Stillinger-Weber (force field) gives Cd3 Se1 Te4 Zn2 (space group #44) (remark: without LO-TO splitting) a highest-frequency Γ mode without LO–TO splitting of 287 1/cm.
DFT-PBEsol predicts that the (11-20) surface of Co3PdNi (space group R3m) (8.9 Å film) has a mean density of states in a window of roughly ±0.2 eV centred on EF of 1.137 states/eV per atom, a near-EF spin polarization of -69.10 % and a max. atomic spin moment ms of 1.966 μB.
DFT-PBEsol gives Sn substituting for In in Ag7In (space group Fm-3m) (1 in 4) a mean density of states in a window of roughly ±0.4 eV centred on EF of 0.249 states/eV per atom.
PET-OMAD-S (machine-learned potential) predicts that a (100)-oriented Pt1 Rh2 Ru1 surface (space group #119) (film thickness 3.8 Å) has a surface energy per unit area of 2.55 J/m^2.